{"formula": "Cr6HoGe6", "sg": "Amm2", "xc": "r2SCAN", "mean on-site interatomic force constant (IFC) for Ho [N/m]": 125, "mean on-site interatomic force constant (IFC) for Cr [N/m]": 143, "mean on-site interatomic force constant (IFC) for Ge [N/m]": 124}
{"formula": "HgAgF4", "sg": "I4/mcm", "xc": "r2SCAN", "mean on-site interatomic force constant (IFC) for Ag [N/m]": 213, "mean on-site interatomic force constant (IFC) for Hg [N/m]": 128, "mean on-site interatomic force constant (IFC) for F [N/m]": 83}
{"formula": "SrCuSF", "sg": "P4/nmm", "xc": "r2SCAN", "mean on-site interatomic force constant (IFC) for Sr [N/m]": 113, "mean on-site interatomic force constant (IFC) for Cu [N/m]": 34, "mean on-site interatomic force constant (IFC) for S [N/m]": 98, "mean on-site interatomic force constant (IFC) for F [N/m]": 87}
{"formula": "KSmP4O12", "sg": "C2/c", "xc": "r2SCAN", "mean on-site interatomic force constant (IFC) for K [N/m]": 29, "mean on-site interatomic force constant (IFC) for Sm [N/m]": 224, "mean on-site interatomic force constant (IFC) for P [N/m]": 1035, "mean on-site interatomic force constant (IFC) for O [N/m]": 388}
{"formula": "1T-hafnium(IV) selenide", "xc": "r²SCAN+rVV10", "mean on-site interatomic force constant (IFC) for Hf [N/m]": 161, "mean on-site interatomic force constant (IFC) for Se [N/m]": 124}
{"formula": "RuCoSr2O6", "sg": "C2/m", "xc": "r²SCAN+U", "mean on-site interatomic force constant (IFC) for Sr [N/m]": 97, "mean on-site interatomic force constant (IFC) for Co [N/m]": 222, "mean on-site interatomic force constant (IFC) for Ru [N/m]": 542, "mean on-site interatomic force constant (IFC) for O [N/m]": 176}
{"formula": "cobalt metastannate", "sg": "R3c", "xc": "r²SCAN+U", "mean on-site interatomic force constant (IFC) for Co [N/m]": 178, "mean on-site interatomic force constant (IFC) for Sn [N/m]": 399, "mean on-site interatomic force constant (IFC) for O [N/m]": 208}
{"formula": "iron(II) orthosilicate", "sg": "R-3", "xc": "r²SCAN+U", "mean on-site interatomic force constant (IFC) for Fe [N/m]": 165, "mean on-site interatomic force constant (IFC) for Si [N/m]": 637, "mean on-site interatomic force constant (IFC) for O [N/m]": 257}